Crystal, Space group, System, Theory, Result, measured
RuIr2Zn9, I4/mmm, (116) surface, r²SCAN, work function φ 4.57 eV, -
Ti2CuAuSi2(121) surface, "Pmc21, no. 26", -, r²SCAN, surface formation energy 1.69 J m⁻², -
TiSi39C40, "Pm, no. 6", -, OFR2, formation energy -0.25 eV per atom, -
Zr8Pb5C6, "R3m, no. 160", -, r²SCAN, theoretical bandgap 0.00 eV, -
SrBe4O5, "Pnna, no. 52", -, HSE06, theoretical bandgap 6.32 eV, -
Li8TlPb2BiO12, "P2, no. 3", -, r²SCAN, ρ 6.95 g/cc; atomisation energy per atom 3.92 eV per atom, -
TlCu5O3, "P-3m1, no. 164", -, r²SCAN+U+rVV10, decomposition energy ΔEd (compound minus competing phases) 26 meV atom⁻¹, -
Cu16CdZn7Si7PoTe32, "P-42m, no. 111", -, r²SCAN with spin-orbit coupling, VBM spin splitting (r2SCAN) 0.000 meV; r2SCAN k-linear spin-splitting coefficient at the VBM 0.07 eV Å; Rashba character of the spin texture around the valence band maximum in r²SCAN 0.00 %; conduction-band-edge spin splitting calculated with r²SCAN 2 meV; r2SCAN k-linear spin-splitting coefficient at the CBM 0.14 eV Å, -
Ga3Ti8N6, P-6m2, -, r²SCAN, formation energy -1.55 eV per atom, -
Cd2InSbO6, R3, interstitial He, r²SCAN, change in total magnetic moment of the cell on adding one He atom 0.00 μ_B, -
(N2Se2S)(CF3SO3), "P21/c, no. 14", -, r²SCAN+rVV10, elastic shear modulus 10 GPa; tensile modulus 25 GPa, -
Au2TiAl(110) surface, "Fm-3m, no. 225", -, r²SCAN, work function φ 4.63 eV, -
Fe7Co12Si5, "C2/m, no. 12", -, r²SCAN, average volume per atom 11.1 Å3/atom, -
CsCdAl3Sn2Ge6Te4, R-3m, -, r²SCAN+rVV10, ρ 4.61 g/cc; decomposition energy ΔEd (compound minus competing phases) 54 meV atom⁻¹; atomisation energy per atom 3.50 eV per atom, -
Ca2ZnGa, "Pmc21, no. 26", -, r²SCAN, elastic shear modulus 20 GPa; tensile modulus 52 GPa, -
ScTc4As2, "P42/mnm, no. 136", helium interstitial defect, r²SCAN, change in total magnetic moment of the cell on adding one He atom 0.00 μ_B, -
LiAgCuMg4In2AlS10, "P1, no. 1", -, "the study of doping limits (r²SCAN, against HSE06's band edges)", p-type pinning energy relative to the VBM 1.00 eV; n-type doping limit (E_CBM − EF) 1.07 eV; lower of the n-type and p-type doping limits 1.00 eV, -
Pt7Te, "Fm-3m, no. 225", -, r²SCAN+rVV10, average volume per atom 15.9 Å3/atom, -
Al2ZrSn4O13, "P2/m, no. 10", -, HSE06, theoretical direct gap Eg^dir 3.08 eV; bandgap calculated with spin–orbit coupling (SOC) 3.09 eV; ρ 5.86 g/cc; decomposition energy ΔEd (compound minus competing phases) 42 meV atom⁻¹, -
Be22Al3Si24P47, "P2, no. 3", -, LAK, theoretical bandgap 0.19 eV, -
LiSr3GaAs2S2, "P2/m, no. 10", -, r²SCAN, magnetization M 0.00 μB per atom, -
KMgB3O6, "C2221, no. 20", -, r²SCAN, formation energy -2.59 eV per atom, -
germanium disulphide, "I213, no. 199", -, r²SCAN+rVV10, elastic shear modulus 10 GPa; tensile modulus 24 GPa, "GeS2 (amorphous): shear modulus 6.06 GPa (glass, listed for glass transition range), Young's modulus 20 GPa"
Ir4Si3Te, "P21/c, no. 14", -, r²SCAN, bulk modulus K 66 GPa, -
Yb3Al2Si3O12, "Ia-3d, no. 230", -, r²SCAN, average volume per atom 10.6 Å3/atom, -
RbCuMo2O8, "P-3, no. 147", -, HSE06, theoretical bandgap 2.69 eV, -
Ti3V2Si3, P63/mcm, -, GGA-PBEsol, elastic shear modulus 95 GPa; tensile modulus 240 GPa, -
α-LiFeO2-type lithium indate, -, hydrogen interstitial defect, "r²SCAN, against HSE06's band edges", formation energy of interstitial H⁺ with the Fermi level at the valence band maximum (H2 gas reference) -1.54 eV, -
SrCoAl4, "Pmma, no. 51", -, GGA-PBEsol, formation energy -0.39 eV per atom, -
GdPS4, I41/acd, -, "PBEsol, at the ground state's structure", estimated EC − E_5d(Ce³⁺) 0.40 eV, -
BaB4N5H, P21/c, -, HSE06, theoretical bandgap 3.79 eV, -
CsRhGeSe2S2(0001) surface, "R3, no. 146", -, r²SCAN, surface formation energy 0.07 J m⁻², -